Calculated properties

Compound & Method & Remark & Binding energy of the free neutral atom to the sheet (positive if bound) [eV] \\
\hline
free-standing single layer of 1T-ZrS₂ with one adsorbed platinum atom & r2SCAN+rVV10 & not checked against measurements & 4.98 \\
lone Ni adatom on free-standing phosphorene-like (puckered) monolayer SnS & HSE06 & the same atoms are lower as another defect; not checked against measurements & 2.30 \\
lone Al adatom on free-standing phosphorene-like (puckered) monolayer GeSe & rev-vdW-DF2 & the same atoms are lower as another defect; its spin or shape changed in this method; not checked against measurements & 1.67 \\
adsorbed Ni atom on free-standing monolayer 2H-MoS₂ under 2% biaxial compressive strain & HSE06 & not checked against measurements & 1.80 \\
free-standing single layer of 1T-SnS₂ with one adsorbed aluminum atom & rev-vdW-DF2 & depends on the cell's size; the adatom has sunk in, nearly as a split interstitial; the same atoms are lower as another defect; not checked against measurements & 3.81 \\